DFT results

1. rhombohedral InSbTe3 [R3m, #160], nanosheet, 3 layers: DFT (LDA) (remark: doubtful) work function 5.34 eV
2. MoGeSi [I4mm], (110) surface, 9.2 Å film: revPBE work function 4.20 eV
3. GeC [P3m1], neutral Ge vacancy (site 4 of 5), 30-atom cell: DFT-PBEsol maximum site-projected spin moment 0.376 μB
4. orthorhombic ordered NiGe0.5Si0.5 [Pmn21, #31]: DFT-PBEsol N(E) within ~0.2 eV of EF 0.289 states/eV per atom
5. trigonal ordered WS0.5Se1.5 [P3m1, #156], neutral missing W atom (v_{W}) (next to 3 S and 3 Se), 24-atom cell, from the pure elements: DFT-PBE (remark: doubtful: it includes the strain energy of another functional's geometry) formation energy 5.04 eV
6. orthorhombic InCuCoSb [Pmn21, #31]: DFT-r2SCAN heat of formation 0.05 eV per atom
7. hexagonal Ga3Y [P63/mmc, #194], neutral missing Y atom (v_{Y}), 24-atom cell: DFT-PBE N(E) within ~0.4 eV of EF 0.395 states/eV per atom
8. wurtzite AlP [P63mc], (10-10) surface, 6.7 Å film: PET-MAD-S 1.6 (machine-learned potential) surface energy γ 0.86 J m⁻²
9. orthorhombic IrRuGe2(010) surface [Pmn21, #31], 17.6 Å film: DFT-PBEsol work function 4.80 eV
10. body-centered cubic tantalum metal, neutral H interstitial (H_{i}), 32-atom cell: DFT (LDA) N(E) within ~0.4 eV of EF 1.245 states/eV per atom
11. WMoS2Se2 [Cm], sheet, 1 layer: vdW-DF (remark: doubtful: it includes the strain energy of another functional's geometry) heat of formation -0.64 eV per atom
12. KAgLi2Ta2Nb2O12 [R3]: DFT-PBE calculated band gap Eg 2.42 eV
13. orthorhombic ZrGeSi(010) surface [Fdd2, #43], 11.4 Å film: optB88-vdW work function 3.49 eV
14. orthorhombic In2TeS2 [Imm2, #44]: DFT-PBE N(E) within ~0.4 eV of EF 0.159 states/eV per atom, formation energy referenced to the Imm2 phases of In2Te3 and In2S3 16.55 meV per atom, highest phonon frequency at q = 0 for the cell used in the calculation 275.6 1/cm
15. Al5GaN6, (10-10) film, about 9 Å thick ({11-20} on the underlying hexagonal axes), with B for the outermost Al: DFT-PBEsol avg. NN distance rNN 1.702 angstrom, thickness t measured between outermost atomic centres 6.986 angstrom, nearest-neighbor distance between a substituted site and the rest of the film 1.499 angstrom
16. TiSe2, Bi substituting for Ti in a sheet, 14.3% Bi: DFT-PBEsol N(E) within ~0.4 eV of EF 0.206 states/eV per atom
17. monoclinic TiSiO4 (titanium orthosilicate) [P2, #3], Al incorporated on the Ti sublattice (Al_{Ti}) (site 2 of 2), 1 in 6: DFT-r2SCAN (remark: doubtful: it includes the strain energy of another functional's geometry) substitution energy E_sub 3.27 eV
18. tetragonal CoTiZrSi2(100) surface [I-4m2, #119], 5.7 Å film: DFT-PBE work function 4.00 eV
19. marcasite iron ditelluride(110) surface, 11.9 Å film: DFT-r2SCAN (remark: doubtful: it includes the strain energy of another functional's geometry) surface energy γ 1.03 J m⁻²
20. CuSi2P3 [P3m1], (11-20) surface, 5.6 Å film: PBE+D4 (remark: doubtful: it includes the strain energy of another functional's geometry) surface energy γ 0.77 J m⁻²
21. monoclinic HfGeSiN4 [Cc, #9]: DFT-PBEsol average distance d_avg from Hf to the 4 nearest atoms 2.059 angstrom
22. ilmenite sodium antimonate(11-20) surface, 8.0 Å film: HSE06@PBE valence band maximum below the vacuum level 8.25 eV
23. orthorhombic SnCa(010) surface [Cmcm, #63], 17.2 Å film: DFT-PBEsol N(E) within ~0.2 eV of EF 0.480 states/eV per atom
24. trigonal Sn2PbSSe2(10-10) surface [P-3m1, #164], 7.3 Å film: DFT-PBE calculated smallest valence-to-conduction band gap at the same k-point 0.650 eV
25. CaAgAs [P31m]: DFT-HSE06 (remark: doubtful: the step to a band edge, which was taken from another method's bands, may not hold here) calculated energy gap between occupied and unoccupied states 0.000 eV
26. trigonal S (sulphur) [P3221, #154], substitutional Se (Se_{S}), 1 in 27: DFT-PBE c lattice constant 4.442 angstrom, mean distance between the dopant and its 2 nearest neighbours 2.233 angstrom
27. ordered Al0.5Ga0.5Se0.5S0.5, nanosheet: DFT-r2SCAN (remark: doubtful) valence band maximum below the vacuum level 5.67 eV
28. mohite (dicopper tin trisulfide), (010) surface, 11.6 Å film: PET-OMAD-S (machine-learned potential) surface energy γ 0.45 J m⁻²
29. tetragonal CrAg3O4Br [P4/nmm, #129]: PET-MAD-S 1.6 (machine-learned potential) cell volume per atom 16.5 A^3/atom
30. monoclinic Y2Ge2O7 (yttrium pyrogermanate) [C2/m, #12], Ca incorporated on the Y sublattice (Ca_{Y}), 1 in 6: DFT-PBEsol total spin moment ms of the cell 0.999 μB, maximum site-projected spin moment 0.195 μB
31. trigonal ordered Hf0.5Ti0.5SSe [P-3m1, #164]: PBE+D3(BJ) a 3.539 angstrom, c lattice constant 11.58 angstrom
32. Zr2CN [P4/mmm], neutral N-on-C antisite, 32-atom cell, from the pure elements: DFT-r2SCAN formation energy -1.64 eV